First-principles data

Within r²SCAN, the (110) surface of ScRu2Bi (Fm-3m) (4.5 Å film) is found to have a computed band gap of 0.0 eV.

The (101) surface of CaLaCo4P4 (P4/mmm) (3.5 Å film) was studied in HSE, where its computed band gap equals 0.0 eV.

Within r2SCAN+SOC, a (1 1 0) slab of Ba4SrZn5 (P4/mmm) (slab thickness = 11.2 Å) is found to have a computed band gap of 0.0 eV.

A (0 0 1) slab of Pd2Cu2Sn (C2/m) (slab thickness = 13.6 Å) was studied in HSE, where its computed band gap equals 0.0 eV.